DFT results

Within harmonic transition-state theory on r2SCAN+rVV10//rev-vdW-DF2, AlCl* + H* → Al* + HCl* on the Al-terminated Al3Ti(110) surface (remark: the same calculation in rev-vdW-DF2 missed its lab check on barriers) is found to have a log10 k_fwd (s⁻¹ per site, unit coverages) at 200 °C of -8.6, a log10 k_fwd (s⁻¹ per site, unit coverages) at 300 °C of -4.7, a log10 k_fwd (s⁻¹ per site, unit coverages) at 400 °C of -2.0 and a log10 kb (s⁻¹ per site, unit coverages) at 300 °C of 9.3.

the reaction MoCpN(CO)* → MoCpN* + CO* on Mo(110) was studied in harmonic transition-state theory on RPBE//rev-vdW-DF2, where its 200 °C forward rate constant, log10(k/s⁻¹) equals 4.1, its 300 °C forward rate constant, log10(k/s⁻¹) equals 5.8, its 400 °C forward rate constant, log10(k/s⁻¹) equals 7.0 and its log10 kb (s⁻¹ per site, unit coverages) at 300 °C equals 13.1.

the reaction Ti(N(CH3)2)Cl* → TiCl* + N(CH3)2* on Al-terminated γ-TiAl(110) was studied in harmonic transition-state theory on RPBE//rev-vdW-DF2 (remark: may include the slab's own magnetism), where its 200 °C forward rate constant, log10(k/s⁻¹) equals 0.0, its 300 °C forward rate constant, log10(k/s⁻¹) equals 2.1, its 400 °C forward rate constant, log10(k/s⁻¹) equals 3.6 and its log10 kb (s⁻¹ per site, unit coverages) at 300 °C equals 7.8.

Within harmonic transition-state theory on optB88-vdW//rev-vdW-DF2, the reaction RuF* → Ru* + F* on Ru(0001) precovered with 9.8 NH per nm² (1.02 nm² cell) (remark: the same calculation in rev-vdW-DF2 missed its lab check on clean surfaces' barriers; the barrier may be too high, as the path starts above the reactants' lowest state) is found to have a 200 °C forward rate constant, log10(k/s⁻¹) of -3.4, a 300 °C forward rate constant, log10(k/s⁻¹) of -0.6 and a 400 °C forward rate constant, log10(k/s⁻¹) of 1.4.

Within harmonic transition-state theory on rev-vdW-DF2, Ti(NH3)Cl* dissociation into TiCl* and NH3* on the N/Ti-terminated TiN(100) surface (remark: this method missed its lab check on barriers) is found to have a 200 °C forward rate constant, log10(k/s⁻¹) of 6.7, a 300 °C forward rate constant, log10(k/s⁻¹) of 7.7, a 400 °C forward rate constant, log10(k/s⁻¹) of 8.5 and a log10 kb (s⁻¹ per site, unit coverages) at 300 °C of 10.7.

the reaction Al(CH3CH(CH2)CH3)2(dmap)* → Al(CH3CH(CH2)CH3)(dmap)* + CH3CH(CH2)CH3* on Al/Ni-terminated NiAl(110) (dmap: 1-dimethylamino-2-propoxide) was studied in harmonic transition-state theory on rev-vdW-DF2 (remark: this method missed its lab check on barriers), where its 200 °C forward rate constant, log10(k/s⁻¹) equals 7.5, its 300 °C forward rate constant, log10(k/s⁻¹) equals 8.4, its 400 °C forward rate constant, log10(k/s⁻¹) equals 9.0, its log10 kb (s⁻¹ per site, unit coverages) at 300 °C equals 7.3 and its log10 of the reactive sticking probability at 300 °C equals 0.0.

*HCN → *CN + *H on t-WSi2(112) (tetragonal phase, Si-terminated) was studied in harmonic transition-state theory on optB88-vdW//rev-vdW-DF2 (remark: the same calculation in rev-vdW-DF2 missed its lab check on barriers; the surface itself rearranges), where its 200 °C forward rate constant, log10(k/s⁻¹) equals 1.0, its 300 °C forward rate constant, log10(k/s⁻¹) equals 3.2 and its 400 °C forward rate constant, log10(k/s⁻¹) equals 4.8.

Mo(NH3)I_ads → MoI_ads + NH3_ads on Mo2N(001) (β phase, Mo/N surface termination) was studied in harmonic transition-state theory on rev-vdW-DF2 (remark: this method missed its lab check on barriers), where its 200 °C forward rate constant, log10(k/s⁻¹) equals 4.9, its 300 °C forward rate constant, log10(k/s⁻¹) equals 6.3 and its 400 °C forward rate constant, log10(k/s⁻¹) equals 7.2.

Within harmonic transition-state theory on rev-vdW-DF2, CH2NC(a) → CHNC(a) + H(a) on the Rh(111) facet (remark: this method missed its lab check on barriers) is found to have a 200 °C forward rate constant, log10(k/s⁻¹) of 6.0, a 300 °C forward rate constant, log10(k/s⁻¹) of 7.1, a 400 °C forward rate constant, log10(k/s⁻¹) of 7.8 and a log10 kb (s⁻¹ per site, unit coverages) at 300 °C of 8.2.

the reaction CNH* → NH* + C* on Ni/Si-terminated NiSi(010) (axes b < a < c) was studied in harmonic transition-state theory on RPBE//rev-vdW-DF2, where its 200 °C forward rate constant, log10(k/s⁻¹) equals 0.8, its 300 °C forward rate constant, log10(k/s⁻¹) equals 3.0, its 400 °C forward rate constant, log10(k/s⁻¹) equals 4.5 and its log10 kb (s⁻¹ per site, unit coverages) at 300 °C equals -2.8.

CH3CH2CH2CH2(a) → CH3CH2CH2CH(a) + H(a) on the Ir(211) facet was studied in harmonic transition-state theory on RPBE//rev-vdW-DF2, where its 200 °C forward rate constant, log10(k/s⁻¹) equals 13.0, its 300 °C forward rate constant, log10(k/s⁻¹) equals 13.1, its 400 °C forward rate constant, log10(k/s⁻¹) equals 13.1 and its log10 kb (s⁻¹ per site, unit coverages) at 300 °C equals 7.5.

Within harmonic transition-state theory on optB88-vdW//rev-vdW-DF2, Al(CH3)2ClF_ads → Al(CH3)2F_ads + Cl_ads on aluminum-terminated RuAl(100) (remark: the same calculation in rev-vdW-DF2 missed its lab check on barriers) is found to have a 200 °C forward rate constant, log10(k/s⁻¹) of 9.5, a 300 °C forward rate constant, log10(k/s⁻¹) of 9.8, a 400 °C forward rate constant, log10(k/s⁻¹) of 10.0 and a log10 kb (s⁻¹ per site, unit coverages) at 300 °C of 11.0.

the reaction CHNC(CH3)NC* → CNC(CH3)NC* + H* on Co/Si-terminated CoSi(100) was studied in harmonic transition-state theory on optB88-vdW//rev-vdW-DF2 (remark: the same calculation in rev-vdW-DF2 missed its lab check on barriers), where its 200 °C forward rate constant, log10(k/s⁻¹) equals 6.4, its 300 °C forward rate constant, log10(k/s⁻¹) equals 7.7, its 400 °C forward rate constant, log10(k/s⁻¹) equals 8.6 and its log10 kb (s⁻¹ per site, unit coverages) at 300 °C equals 8.6.

Within harmonic transition-state theory on r2SCAN+rVV10//rev-vdW-DF2, NHN(a) → NH(a) + N(a) on the Ni(111) facet (remark: the same calculation in rev-vdW-DF2 missed its lab check on barriers) is found to have a 200 °C forward rate constant, log10(k/s⁻¹) of 6.8, a 300 °C forward rate constant, log10(k/s⁻¹) of 7.7, a 400 °C forward rate constant, log10(k/s⁻¹) of 8.3 and a log10 kb (s⁻¹ per site, unit coverages) at 300 °C of -4.3.

CH2NH_ads → CH2N_ads + H_ads on silicon-terminated TaSi2(10-12) was studied in harmonic transition-state theory on optB88-vdW//rev-vdW-DF2 (remark: the same calculation in rev-vdW-DF2 missed its lab check on barriers; the surface itself rearranges), where its 200 °C forward rate constant, log10(k/s⁻¹) equals 4.9, its 300 °C forward rate constant, log10(k/s⁻¹) equals 6.4, its 400 °C forward rate constant, log10(k/s⁻¹) equals 7.4, its log10 kb (s⁻¹ per site, unit coverages) at 300 °C equals 3.2 and its log10 of the reactive sticking probability at 300 °C equals 0.0.

the reaction Sc(CH3NC(CH3)NCH2)* → Sc* + CH3NC(CH3)NCH2* on Al/Sc-terminated Al3Sc(111) precovered with 12.1 N per nm² (1.16 nm² surface supercell) was studied in harmonic transition-state theory on RPBE//rev-vdW-DF2 (remark: the surface itself rearranges; the layer rearranges into a lower form than its reference; the layer has a lower arrangement that the search missed; counts from the reactant's rearranged layer; the top may be too high, as its layer is in a higher form than the reactant's; may include a further rebuilding of the surface; only an estimate, as no saddle converged), where its 200 °C forward rate constant, log10(k/s⁻¹) equals -6.2, its 300 °C forward rate constant, log10(k/s⁻¹) equals -2.8 and its 400 °C forward rate constant, log10(k/s⁻¹) equals -0.4.